Calculated properties

- MgZnO2 (Pmc21) with Nb on 6.25% of the Mg sites (1.3×10²¹ cm⁻³), ordered alloy, periodic array of neutral dopants, at the undoped r2SCAN lattice, no spin-orbit coupling: LAK on r2SCAN geometries (remark: not checked against measurements) average position of the lowest majority-spin Nb d state in the conduction band above E_VBM 3.04 eV, minimum energy of the lowest spin-majority Nb d level in the CB, measured from the valence band maximum 3.02 eV, upper band edge of the lowest majority-channel Nb d state in the conduction band relative to the VBM 3.05 eV, occupied fraction of the lowest Nb d-derived majority-spin level inside the conduction band 100 %, localisation on the Nb atom of the lowest majority-spin Nb d band in the conduction band 80 %
- gas-phase dissociation Si(NMe2)2(OMe)⁺ → Si(NMe2)(OMe) + NMe2⁺ (rearranged): ωB97M-V//ωB97X-D3(BJ) (remark: not checked against measurements) dissociation energy (T = 0 K) 2.31 eV
- GaAlAs2 (P-4m2) with Cd on 6.25% of the Ga sites (6.8×10²⁰ cm⁻³), ordered alloy, periodic array of neutral dopants, at the undoped r2SCAN lattice, no spin-orbit coupling: HSE06 on r2SCAN geometries (remark: this method missed its lab check) calculated E_g(charged) − E_g(neutral) for the undoped host with as many holes in jellium -0.014 eV, shift of the absorption edge to higher energy in the dopant-free host with the same number of holes in jellium 0.247 eV, Drude effective mass of the pure host with as many valence-band holes on a homogeneous negative background 0.468 m₀, unscreened plasma energy of the undoped host at the same hole concentration with a jellium background 1.42 eV
- product complex for the gas-phase ligand-exchange reaction MoO(CH₃)₃Cl + Al(CH₃)₃ → MoO(CH₃)₄ + Al(CH₃)₂Cl, 2S+1 = 1: ωB97M-V//ωB97X-D3(BJ) (ωB97X-V for some structures) (remark: not checked against measurements) relative enthalpy ΔH at 298 K (isolated reactants taken as zero) -117.9 kJ mol⁻¹
- aqueous cleavage of the Si-O bond of Si(CH₃)₂-O in the ring Si(CH₃)₂O(SiH₂O)₃ (a cluster model of a low-k organosilicate) by OH⁻, plus 3 explicit H2O, etchant conc. 1 M, proceeding associatively: r2SCAN-D4/SMD//B3LYP-D4 (remark: this method missed its lab check; the change with temperature is unreliable) log10 k (Eyring, per bond, k in s⁻¹, 80 °C, 1 M etchant) 1.5
- hydrogen-passivated Ge(100)-2×1 surface with one hydrogen atom on each dimer atom, etch step (*Ge)2(*GeH)Ge• + CH3F(g) → (*Ge)2(*GeH)GeF + CH3(g) (the dangling bond taking F from CH3F), simulation cell of 1.28 nm²: transition-state theory on HSE06-D3(BJ)//r2SCAN+rVV10 with a CCSD(T) cluster correction (remark: this method missed its lab check on barriers; semilocal DFT tends to lower or remove radicals' barriers) log10 of the elementary-step rate per free surface site in s⁻¹ from the gas at p = 1 Torr and T = 25 °C -16.9, log10 of the elementary-step rate per free surface site in s⁻¹ from the gas at p = 1 Torr and T = 250 °C -7.8, log10 of the elementary-step rate per free surface site in s⁻¹ from the gas at p = 1 Torr and T = 600 °C -2.7, log10 of the rate constant in s⁻¹ for reaction from the adsorbed state at 25 °C -10.6, log10 of the rate constant in s⁻¹ for reaction from the adsorbed state at 250 °C -0.5
- fluorinated bixbyite Y2O3(111), with 3.1 F per nm², reaction Y* + F* + SiH4(g) → YH* + SiH3F(g) at a top Y atom (originally bonded to 3 O and 3 F), 1.94 nm² cell: HSE06-D3(BJ)//r2SCAN+rVV10 (remark: not checked against measurements) reaction energy of the ligand's uptake 1.25 eV
- cubic boron nitride, Pt incorporated on the B sublattice, atoms exchanged with reservoirs of the pure elements: rev-vdW-DF2 with HSE06 band edges (remark: not converged with the cell's size; not checked against measurements) ΔH_f (E_F = E_VBM + E_g/2) 13.30 eV, stable charge state q at midgap E_F 0.00 e
- bulk solid phase of NiF₂ (space group P42/mnm), etch reaction NiF2(s) + 2 pyridine(g) → NiF2(py)2(g) (py = pyridine): ωB97M-V//r2SCAN+rVV10 (remark: only r2SCAN+rVV10 has a lab check's verdict; a structure isn't fully relaxed; another spin state is close in energy) overall reaction energy per atom removed 0.90 eV
- zircon-type ZrSiO₄, F incorporated on the O sublattice paired with P incorporated on the Si sublattice, charge +1, spin 1/2, about Cs symmetry, nucleus: Si with 4 O at 1.63 to 1.65 Å, 2.72 Å from the atom with the most spin: r2SCAN on HSE06 geometries (remark: this charge is never the stable one; the isotropic part lacks core polarization) isotropic hyperfine constant a(²⁹Si) 17.4 MHz, axial component b of the ²⁹Si hyperfine tensor (A∥ = a + 2b) -0.87 MHz
- α-cristobalite SiO₂(101) with a single-silanol density of 4.9 nm⁻², band of the wag of CH2 bonded to C and O (mixed with the umbrella of CH3 bonded to C; 3 modes per cell) at the reacting site after the step O-H* + Hf(OEt)4 → O-Hf(OEt)3* + EtOH, in-plane cell area of 1.6 nm²: rev-vdW-DF2 (remark: not checked against measurements; the product may have lower forms) out-of-plane IR intensity per cell 6.0 km/mol
- reaction Rh(acac)(cod)* → Rh(cyclo[CCH2CH2CHCHCH2CH2CH])(acac)* + H* on Rh(211) precovered with 11.2 B per nm², 1.78 nm² cell, acac: acetylacetonate, cod: 1,5-cyclooctadiene: harmonic transition-state theory on rev-vdW-DF2 (remark: this method missed its lab check on clean surfaces' barriers; may be too fast, as any rise to the separated fragments isn't counted) log10 of the reaction probability per incident gas molecule at 300 °C 0.0
- the reaction HCN* → CN* + H* on Si-terminated HfSi(210) (axes b < c < a): rev-vdW-DF2 (remark: this method missed its lab check) transition-state energy relative to the adsorbed reactant 0.84 eV, apparent activation barrier, referenced to the gas-phase reactant -0.94 eV
- gaseous La(NH2)(OEt)2, name: amidodiethoxolanthanum: G0W0@ωB97X-D3(BJ)//ωB97X-D3(BJ) (remark: not checked against measurements) ionization energy of occupied level 13, counted from the highest, degenerate levels grouped 23.0 eV, ionization energy of occupied level 14, counted from the highest, degenerate levels grouped 23.8 eV, ionization energy of occupied level 15, counted from the highest, degenerate levels grouped 25.0 eV, ionization energy of occupied level 16, counted from the highest, degenerate levels grouped 25.1 eV, ionization energy of occupied level 17, counted from the highest, degenerate levels grouped 25.7 eV, ionization energy of occupied level 18, counted from the highest, degenerate levels grouped 29.4 eV
- orthorhombic zirconium disilicide (ZrSi₂) (space group Cmcm), Mg impurity, rich limits from the elemental reference phases or the onset of spontaneous vacancy formation, neglecting secondary compound phases: optB86b-vdW on r2SCAN geometries (remark: not checked against measurements) activation energy for interstitial diffusion at equilibrium under Zr-rich conditions, referenced to the most stable site 4.87 eV, activation energy for interstitial diffusion at equilibrium under Si-rich conditions, referenced to the most stable site 3.87 eV
- α-In₂Se₃-type monolayer of AlGaSe₃ (Se-Al-Se-Ga-Se from the bottom), energy zero: polar form, fourfold metal down, structure: AbCaB, sixfold metals, middle anion centred, lattice relaxed for this structure: r2SCAN (remark: not checked against measurements) energy measured from that of the polar configuration 205.39 meV per 5-atom cell